First-principles data

Calculations on an O atom (bonded to 1 In, 1 Ga and 1 Zn; 3.05 Å from the defect) at an O vacancy (charge +2; the missing O was bonded to 2 Ga and 1 Zn; nearest metals Zn at 2.3 Å, Ga at 2.5 Å, Ga at 2.7 Å, In at 3.3 Å and Ga at 3.8 Å) in low-density a-InGaZnO4 model with ρ = 5.24 g·cm⁻³ with r²SCAN (remark: not checked against measurements; a learned potential made the glass; includes a lasting rearrangement of the glass; without the cell's charged background, about 0.2 eV higher per unit of positive charge; with the core hole its sign may differ) yield an initial-state ΔBE(O 1s) vs. the O mean in the defect-free film of 0.49 eV and a ΔE_B(O 1s, initial state) with respect to the same site in the defect-free cell of 0.24 eV.